Within PET-OMat-S (machine-learned potential), Ru2Co5Ni (space group I4/mmm) is found to have a ΔHf of 0.16 eV atom⁻¹.
Within SevenNet-l3i5 (machine-learned potential), Y3ScS4 (space group Pm-3m) is found to have a ΔHf of -1.96 eV atom⁻¹.
Within N12-SX, CsRbMgFeH6 (space group P3m1) is found to have a calculated E_gap of 3.66 eV.
Within SCAN, PbIn2Te4 (space group I422) is found to have a harmonic average of the effective mass of holes over crystal directions of 0.546 mₑ.
Within DFT (r2SCAN), ordered In0.8Al0.2P0.6As0.4 (space group Imm2) is found to have a ρ_calc of 4.738 g/cm^3, a ⟨dNN⟩ of 2.502 angstrom, a unit cell dimension a of 4.162 angstrom, a lattice parameter b of 20.89 angstrom, a c-axis length of 5.876 angstrom and a mean bond length between the Al site and its 4 nearest neighbours of 2.407 angstrom.
NbSn2S6 (space group C2/m) was studied in SOGGA, where its density of electronic states g(E) within roughly 0.2 eV on either side of the Fermi level equals 0.218 states/eV per atom.
C10H10F6IN2P (space group C2/m) was studied in r²SCAN+D4 (remark: doubtful), where its harmonic average of the effective mass of holes over crystal directions equals 1.686 mₑ.
Within DFT (PBEsol), Nb4WCr3N4 (space group Amm2) is found to have a bulk elastic modulus of 311 GPa.
Within HISS, TaV7 (space group I4/mmm) (external pressure of 4 GPa) is found to have a calculated E_gap of 0.00 eV.
Mg4La4N4SO3 (space group Cm) (+1.5% biaxial strain parallel to (001)) was studied in DFT (PBEsol), where its volume per atom equals 17.4 Å³ per atom.
Fe4Pd3Ni (space group I4/mmm) (-1.6% biaxial strain parallel to (001)) was studied in PBEsol+DMFT, where its max. long-lived d moment (PM state) equals 2.528 μ_B and its highest instantaneous on-site magnetic moment of the d electrons equals 2.758 μ_B.
Within r²SCAN+D3(BJ), Mo3S4Se2 (space group Cm) (external pressure of 4 GPa) is found to have a volume per atom of 17.5 Å³ per atom.
ZnMoO4 (space group P2/c) was studied in HSE06+BSE, where its binding energy of the lowest zero-momentum exciton equals 0.487 eV, its energy of the lowest optically active exciton equals 3.268 eV, its R(589 nm) equals 17.38 % and its refractive index at 589 nm equals 2.430.
CoNi2Cu5 (space group C2/m) was studied in DFT (r2SCAN), where its mean bond length between the Co site and its 12 nearest neighbours equals 2.503 angstrom.
Within DFT (r2SCAN), Zr3ZnIn2 (space group P4/mmm) is found to have a ΔHf of -0.40 eV atom⁻¹.
Within DFT (PBEsol), NiMnSb2O8 (space group Cmmm) is found to have a volume per atom of 10.7 Å³ per atom.